First-principles data

| formula | symmetry | method | result |
|---|---|---|---|
| cesium silver promethium iodide (Cs$_2$AgPmI$_6$) | P-3m1 | r2SCAN+rVV10 shifted to the HSE06 gap | n$_o$(589 nm) 2.12; refractive index n$_c$ at 589 nm 2.10 |
| RbBr$_6$Cl | P1 | r2SCAN+rVV10 shifted to the HSE06 gap | principal refractive index at 589 nm (axis inclined 5° to c) 1.59; refractive index at 589 nm in a direction 37° from the a axis 2.24; refractive index at 589 nm in a direction 54° from the a axis 2.91 |
| SrV2O6 | C2/m | r2SCAN shifted to the HSE06 gap | refractive index for 589 nm light polarised parallel to the b-axis 1.95; principal refractive index at 589 nm (axis inclined 4° to c) 1.98; refractive index at 589 nm for light polarized almost perpendicular to the bc plane 2.08 |
| LiHgAsCl6 | C2 | r2SCAN+rVV10 shifted to the HSE06 gap | refractive index for 589 nm light polarised parallel to the b-axis 2.00; n (λ = 589 nm, E nearly ⊥ ab) 2.12; refractive index at 589 nm in a direction 4° from the a axis 2.19 |
| NbP$_3$O$_9$ | Cc | r2SCAN shifted to the HSE06 gap | refractive index for 589 nm light polarised parallel to the b-axis 1.74; principal refractive index at 589 nm (axis inclined 6° to c) 1.81; refractive index at 589 nm for light polarized almost perpendicular to the bc plane 2.01 |
| Bi$_2$(AsO$_5$)(OH) | Cm | r2SCAN shifted to the HSE06 gap | principal refractive index at 589 nm (axis inclined 51° to c) 2.09; refractive index at 589 nm in a direction 13° from the a axis 2.22; refractive index for 589 nm light polarised parallel to the b-axis 2.25 |
| sodium beryllium scandium telluride (NaBeScTe$_3$) | Cmcm | r2SCAN shifted to the HSE06 gap + SOC | refractive index for 589 nm light polarised parallel to the a-axis 3.36; refractive index for 589 nm light polarised parallel to the b-axis 2.94; refractive index n$_c$ at 589 nm 3.57 |
| zinc indium aluminum telluride (ZnInAlTe$_4$) | I-4 | r2SCAN+rVV10 shifted to the HSE06 gap | n$_o$(589 nm) 3.34; refractive index n$_c$ at 589 nm 3.18 |
| Ba$_2$InAsTe$_5$ | Cmc2$_1$ | r2SCAN+rVV10 shifted to the HSE06 gap | refractive index for 589 nm light polarised parallel to the a-axis 5.20; refractive index for 589 nm light polarised parallel to the b-axis 3.34; refractive index n$_c$ at 589 nm 4.71 |
| Ca$_4$BiSbS | Cmcm | r2SCAN+rVV10 shifted to the HSE06 gap | refractive index for 589 nm light polarised parallel to the a-axis 4.07; refractive index for 589 nm light polarised parallel to the b-axis 3.51; refractive index n$_c$ at 589 nm 4.07 |
| potassium gold germanide (K$_3$AuGe$_4$) | Pmmn | r2SCAN shifted to the HSE06 gap | refractive index for 589 nm light polarised parallel to the a-axis 3.84; refractive index for 589 nm light polarised parallel to the b-axis 3.26; refractive index n$_c$ at 589 nm 4.00 |
| TlCaLaBr6 | P-31c | r2SCAN shifted to the HSE06 gap + SOC | n$_o$(589 nm) 1.88; refractive index n$_c$ at 589 nm 1.85 |